compound & symmetry & system & functional & remark & result \\
\hline
formation of OsO$_{3}$(OH)F from OsO$_{4}$ and HF via gas-phase addition & - & - & r2SCAN-D4//ωB97X-D3(BJ) & not checked against measurements & molar reaction enthalpy Δ$_{r}$H at T = 298 K 40.6 kJ/mol \\
monoclinic HfO$_{2}$ & - & strontium–tin complex (Sr$_\text{Hf}$–Sn$_\text{Hf}$), charge -1, spin 1/2, about C1 symmetry, nucleus: Sn with 6 O at 1.99 to 2.14 Å, part of the defect, 2.78 Å from the atom with the most spin & PBEsol on HSE06 geometries & this charge is never the stable one & Voronoi atomic spin population ρ -0.004 electrons \\
a free-standing (110) film of 2 cation layers cut from α-PbO2-type (Pbcn) GeO2 & - & indexed on a 4.3 × 5.3 × 4.8 Å cell, bare & r2SCAN+rVV10 & not checked against measurements & mean bond distance from surface O to its 2 nearest-neighbor cations 1.80 Å; avg. Bader charge of surface O (CN = 2) -1.20 e; mean bond distance from surface O to its 3 nearest-neighbor cations 1.89 Å; avg. Bader charge of surface O (CN = 3) -1.27 e \\
monoclinic ZrO$_{2}$ & P2$_{1}$/c & nitrogen–magnesium complex (N$_\text{O}$–Mg$_\text{Zr}$), charge +2, spin 1/2, on the O site with 3 Zr at a mean 2.09 Å, about C1 symmetry, nucleus: O with 1 N at 1.36 Å and 2 Zr at 2.17 to 2.28 Å, 1.36 Å from the atom with the most spin & HSE06 & - & integrated p spin density inside the atomic PAW sphere 0.090 electrons \\
wurtzite ZnO doped with 25% Ca on the cation sites & - & (0001) film at +3% biaxial strain, one quasi-random Zn36Ca12O48 cell & PBEsol & the same calculation in r2SCAN+rVV10 missed its lab check & ε$_{∞}$,⊥ 4.45; ε$_{∞}$ parallel to c 4.46 \\
reactant complex for gas-phase abstraction from IrH(CO)$_{4}$ by atomic chlorine to give Ir(CO)$_{4}$ and HCl & - & doublet & r2SCAN-D4//ωB97X-D3(BJ) & not checked against measurements; strong spin-orbit coupling is left out & enthalpy relative to the separated reactants at 298 K -97.0 kJ/mol \\
a-InZnO (In:Zn = 5:1) & - & O atom (neighbours Zn at 1.92 Å (which has 4 O), In at 2.05 Å (5 O), In at 2.12 Å (5 O); 2.47 Å from the defect) at an O vacancy (charge +2; the missing O was bonded to 3 In; nearest metals In at 2.2 Å, In at 2.4 Å, In at 2.7 Å, Zn at 2.9 Å and In at 3.4 Å) & r2SCAN with half a core hole & such values missed their lab check; a learned potential made the glass & O K-edge onset energy relative to that of the same atom in the defect-free cell -0.84 eV; O K-edge absorption centroid shift relative to the same atom without the defect -0.31 eV \\
the reaction SiH2I2* → SiH2I* + I* on Mo(111) & - & - & RPBE//rev-vdW-DF2 & it probably has a faster way to split; the saddle is mainly another motion than the bond's breaking; a reactant or product has no intact minimum; further bonds break past the saddle & activation energy from the adsorbed reactant 0.03 eV; transition-state energy referenced to the vapor-phase reactant -0.17 eV \\
H at an interstitial site in amorphous In-Ga-Zn oxide (In:Ga:Zn = 2:1:1 at. ratio) & - & 171-atom sample no. 5 & DD-PBE0 + transition-state theory with r2SCAN prefactors & a learned potential made the glass; the activation energy is too high, to judge by measurements & log10 of the diffusion pre-exponential factor D$_{0}$ in cm²/s, charge state +1, 100 to 400 °C -1.1 \\
the aqueous equilibrium [Ge(C2H3O2)(C2H4O2)(OH)3] ⇌ [Ge(C2H3O2)2(OH)3]⁻ + H⁺ & - & ligand, in any protonation state: acetate & r2SCAN-D4/SMD//B3LYP-D4 with 12 explicit outer waters & the same calculation in ωB97M-V/SMD missed its lab check; the method's mean absolute error on like measurements is 2.6 log units & acidity constant pK_a at 25 °C -0.3 \\
diamond cubic Si & - & tin–platinum complex (Sn$_\text{Si}$–Pt$_\text{Si}$), charge -1, spin 1/2, about C1 symmetry, nucleus: Si with 4 Si at 2.36 Å, 5.9 Å from the atom with the most spin, mean of 2 alike & DD-PBE0 on HSE06 geometries & sensitive to the k-mesh; rough, as it's sensitive to the k-mesh; the isotropic part lacks core polarization & isotropic part of the ²⁹Si hyperfine tensor -32.2 MHz; anisotropic part b of the silicon-29 hyperfine interaction (where A∥ = a + 2b) -3.82 MHz \\
a-GaZnO (Ga:Zn = 5:1) & - & O vacancy (charge +1; the missing O was bonded to 3 Ga; nearest metals Ga at 1.9 Å, Ga at 2.1 Å, Ga at 2.9 Å, Ga at 3.0 Å and Zn at 3.5 Å) & LAK on r2SCAN geometries & not checked against measurements; a learned potential made the glass; this form is never the stable one in HSE06 & RMS field spread σ$_{B}$ of the whole In, Ga and H EPR hyperfine pattern about its center of gravity 107.8 mT; rms width of the whole ESR spectrum from In, Ga and H hyperfine coupling with the dominant nucleus omitted 10.5 mT; PR_spin (fraction of cell, ≈170 atoms) 0.030 \\
2H-WS2 (P63/mmc) with F on 1% of the S sites (3.7×10²⁰ cm⁻³) & - & bulk layered crystal, periodic array of neutral dopants, at the undoped r2SCAN+rVV10 lattice, site symmetry m, no spin-orbit coupling & LAK on r2SCAN+rVV10 geometries & not checked against measurements; another form is close in energy, and other methods may prefer it; other states lie between the host-like edges & calculated dopant-induced band-gap change ΔE$_{g}$ between host-derived band edges -0.015 eV \\
TiN & Fm$\bar{3}$m & (100) cleavage with H occupying interstitial sites on the fracture plane, 2.79 H per nm² or 1 per 4 primitive cells of the plane, neutral cell, cut between atomic planes 2.12 Å apart, with Ti and N outermost on both sides & r2SCAN & - & decohesion stress at 2.2 Å opening without atomic relaxation 2.82 GPa \\
cleavage of Si$_{3}$H$_{8}$* into SiH$_{3}$SiHSiH$_{3}$* and H* on the (111) face of Ni/Si-terminated NiSi predosed with 0.6 iPr-dad per square nanometre & - & 1.54 nm² cell, iPr-dad: 1,4-diisopropyl-1,4-diazabutadiene & optB88-vdW//rev-vdW-DF2 & not checked against measurements; an adsorbed state may be short-lived & ΔE$_{rxn}$ (species adsorbed separately) -1.30 eV \\
Pd cluster with 5 atoms on Rh(111) & - & lowest form found, unreacted with the surface & PBEsol & the same calculation in r2SCAN+rVV10 missed its lab check; a larger cell may hold a lower, longer shape & reaction energy for cluster(N) → cluster(N−1) + isolated adatom, all adsorbed 0.68 eV \\
non-crystalline In$_{2}$O$_{3}$ & - & O atom (bonded to 3 In at 2.06 to 2.25 Å), defect-free, quenched sample 7 & r2SCAN with semicore states & such values missed their lab check; a learned potential made the glass & ¹⁷O NMR quadrupolar coupling parameter C_Q 5.00 MHz \\
bare (0001) face of beta-Si$_{3}$N$_{4}$ & - & C atom (bonded to 3 H and C; 2.0 Å above the adsorbate-free surface's top heavy atom; one of 7 alike) of intact adsorbed Ti(OiPr)4, coverage 0.67 per nm² & HSE06 ΔSCF on r2SCAN+rVV10 geometries & not checked against measurements; the surface is metastable, as it has a lower form & core-level C 1s binding-energy shift (relative to C bonded to 3 H and C in gaseous Ti(OiPr)4) 0.36 eV \\
thermal ALD of Ni on Ni(111) using Ni(EtCp)2 followed by O$_{2}$ & - & doses: 10 Pa for 2 s then 100 Pa for 10 s, with 5 s purges & a mean-field microkinetic model on optB88-vdW//rev-vdW-DF2 (worse than guessing on published processes) & this model missed its lab check; the growth of metal is probably false, as such processes give oxides; the model has no sink for the precursor's carbon, so any that stays limits growth; saturation is unsure, as dense layers rebuild the surface; no growth of Ni, with solid NiO favoured; that may be false, as this functional puts deposition too far uphill & net Ni growth per cycle at 100 °C 0.00 atoms/nm² \\
Si0.5Ge0.5(100)-(2×1), with one Cl on each dimer atom & - & O atom (in O3Ru; bonded to Ru, and to 2 Si of the surface) of reacted RuO4 (split into O2Ru (on Ge and Si), O (on Ge and Si) and O (on Si)), coverage 0.82 per nm² & r2SCAN ΔSCF on r2SCAN+rVV10 geometries & not checked against measurements; one random arrangement of the alloy; other products may be lower & O 1s core-electron binding energy shift (ΔCEBE) relative to O bound to Ru in an isolated RuO$_{4}$ molecule -1.36 eV; initial-state contribution to the O 1s core-level shift relative to O bonded to Ru in gas-phase RuO$_{4}$ 0.07 eV; final-state contribution to the O 1s core-level shift relative to O bonded to Ru in gas-phase RuO$_{4}$ -1.43 eV \\
RhSi & Pnma & V_Rh–I complex, I next to 5 Rh and 5 Si, one Si atom moved from its own site to a site of Rh & r2SCAN & - & shortest iodine-rhodium distance 2.57 Å; shortest iodine-silicon distance 2.88 Å; off-centre distance of iodine from the closest ideal silicon site (vacated) 0.15 Å \\
HfSiO$_{4}$ & I4$_{1}$/amd & fluorine–boron complex (F$_\text{O}$–B$_\text{Si}$), charge +1, spin 1/2, about Cs symmetry, nucleus: Hf with 8 O at 2.04 to 2.38 Å, 2.38 Å from the atom with the most spin & r2SCAN on HSE06 geometries & the isotropic part lacks core polarization & ¹⁷⁷Hf isotropic hyperfine parameter a$_{iso}$ -7.72 MHz; ¹⁷⁷Hf anisotropic hyperfine parameter b (A∥ = a + 2b) -0.49 MHz \\
gaseous tBuI & - & name: tert-butyl iodide & binary-encounter-Bethe (BEB) theory on G0W0 levels//ωB97X-D3(BJ) & not checked against measurements & ionization rate constant K$_{iz}$ for Maxwellian electrons at T$_{e}$ = 2 eV 6.7e-16 m³/s; ionization rate constant K$_{iz}$ for Maxwellian electrons at T$_{e}$ = 3 eV 4.8e-15 m³/s; ionization rate constant K$_{iz}$ for Maxwellian electrons at T$_{e}$ = 5 eV 2.8e-14 m³/s; ionization rate constant K$_{iz}$ for Maxwellian electrons at T$_{e}$ = 10 eV 1.3e-13 m³/s \\
alpha-Al$_{2}$O$_{3}$ & R$\bar{3}$c & copper–gallium complex (Cu$_\text{i}$–Ga$_\text{Al}$), charge 0, spin 1/2, about C3 symmetry, nucleus: Al with 6 O at 1.87 to 1.95 Å and 1 Cu at 2.28 Å, 4.37 Å from the atom with the most spin & DD-PBE0 on HSE06 geometries & this charge is never the stable one; the isotropic part lacks core polarization & ²⁷Al isotropic hyperfine coupling constant 4.86 MHz; ²⁷Al anisotropic hyperfine constant b (A∥ = a + 2b) 0.73 MHz \\
amorphous Ga-Zn oxide (Ga:Zn = 1:1) & - & O atom (bonded to 3 Ga and 1 Zn; to 3 Ga without the defect; 3.84 Å from the defect) at an O vacancy (charge +2; the missing O was bonded to 2 Ga and 1 Zn; nearest metals Ga at 2.0 Å, Ga at 2.1 Å, Zn at 2.1 Å, Ga at 2.2 Å and Ga at 3.2 Å) & r2SCAN & such values missed their lab check; a learned potential made the glass; includes a lasting rearrangement of the glass & ¹⁷O NMR quadrupolar coupling parameter C_Q 3.77 MHz; electric-field-gradient (EFG) asymmetry η 0.36 \\
(101) surface of α-cristobalite SiO$_{2}$ with 4.9 Q³ silanols/nm² & - & band of the bend of CH bonded to two C and Ru (mixed with the C-C stretch of CH bonded to two C and Ru; wag of CH2 bonded to two C; the highest in wavenumber of 8 such; 2 modes per cell) at the reacting site after the step Ru(chd)(CO)3 → Ru(chd)(CO)2* + CO (chd = 1,3-cyclohexadiene), 1.6 nm² cell & r2SCAN+rVV10 & the product may have lower forms & proportion of the band due to the named motion 47 % \\
exit-channel complex of the protolysis PtF$_{5}$I(g) + HI(g) → PtF$_{4}$I$_{2}$(g) + HF(g) & - & triplet & PBE0-D3(BJ)//ωB97X-D3(BJ) & not checked against measurements; strong spin-orbit coupling is left out & enthalpy relative to the separated reactants at 298 K -213.0 kJ/mol \\
a-InGaZnO$_{4}$ (6.9 OH/nm²) & - & band of the O-H stretch of hydrogen-bonded OH bonded to Ga and In (one mode per cell) at the reacting site before the step O-H* + MoO2Cl2 → O-MoO2Cl* + HCl, 1.2 nm² cell & r2SCAN+rVV10 & one small patch, and a learned potential made the glass & mean bond length ⟨r⟩ of the stretching bonds 0.983 Å; Cartesian force constant of the bonded pair projected onto the bond axis 40.0 eV/Å²; H···O hydrogen bond distance 1.81 Å \\
bilayer of MoSiGeN4 (N-Si-N-Mo-N-Ge-N from the bottom) on MoSiGeN4 (N-Ge-N-Mo-N-Si-N from the bottom) in AbBcBbA BcCaCcB stacking & - & sites lettered from the bottom, anions in capitals & r2SCAN+rVV10 & not checked against measurements & valence-band maximum (VBM) at Γ vs. vacuum above the slab -5.643 eV; layer 1 contribution to the VBM (layers counted from the bottom) 95 %; layer 2 contribution to the VBM (layers counted from the bottom) 5 %; E$_{CBM}$(K) − E$_{vac}$ (top side) -4.335 eV; fraction of the CBM state localized on layer 1 from the bottom 0.00 %; fraction of the CBM state localized on layer 2 from the bottom 100 % \\
bixbyite Y$_{2}$O$_{3}$(111) ALD starting surface with 3.1 bridging hydroxyls (OH) per nm² & - & reaction O-H* + WF6 → O-WF5* + HF (first ligand exchange), 1.94 nm² cell & rev-vdW-DF2//r2SCAN+rVV10 & r2SCAN+rVV10 missed its lab check on barriers; a higher saddle may lie on the way; a more strongly bound state lies off this path; other bonds change too & forward reaction barrier from the adsorbed state 1.51 eV \\
oxygen interstitial near the heterointerface of an amorphous HfO$_{2}$ film on amorphous InGa$_{3}$Zn$_{2}$O$_{8}$ & - & 0.1 Å into the amorphous HfO2 from interface 2, bonded to 1 Hf + 2 O at charge +2, bonded to 2 Hf + 1 In at charge -2 & HSE06 & one site in one model; not converged with the cell's size; this method missed its lab check & effective Hubbard correlation energy U of the defect at charge -1 -0.82 eV \\
amorphous In-Ga-Zn oxide (In:Ga:Zn = 1:2:1) & - & O atom (of a hydroxyl; neighbours Ga at 1.87 Å (which has 4 O), Zn at 2.10 Å (5 O); H at 0.985 Å; 0.98 Å from the defect) at interstitial H (charge +1; as a hydroxyl; nearest metals Ga at 2.4 Å, Ga at 2.8 Å, Ga at 2.8 Å, Zn at 2.8 Å and Ga at 2.9 Å) & LAK with a full core hole on r2SCAN geometries & such values missed their lab check; a learned potential made the glass; includes a lasting rearrangement of the glass & O K-edge onset energy relative to that of the same atom in the defect-free cell 2.02 eV; O K-edge absorption centroid shift relative to the same atom without the defect 0.65 eV \\